{"formula": "trigonal Hf3C2F", "sg": "P-3m1, no. 164", "xc": "r2SCAN-L", "formation energy per atom [eV/atom]": -1.33}
{"formula": "rhombohedral In2Al2PBi3", "sg": "R3m, no. 160", "xc": "PET-OMAD-S (machine-learned potential)", "formation energy per atom [eV/atom]": 0.05}